Calculated properties

ωB97M-V/SMD//B3LYP-D4 run on Si–Ge hydrolysis (cluster: SiH2(OH)-GeH3, model for: SiGe, reagent and solvent: water), 3 further explicit waters, in pure water, associative path (remark: this method missed its lab check; ωB97M-V's barriers for Ge and SiGe are far above those from measured etch rates) finished: ΔE‡_elec(gas) contribution to ΔG‡ (25 °C) = 52.2 kJ/mol, implicit solvation contribution to the free energy barrier at 25 °C = -12.5 kJ/mol, zero-point correction to the Gibbs free energy barrier at 25 °C = 9.4 kJ/mol, thermal correction to ΔH‡ at 25 °C (ZPE not included) = -3.1 kJ/mol, entropic barrier −TΔS‡ at 25 °C = 48.0 kJ/mol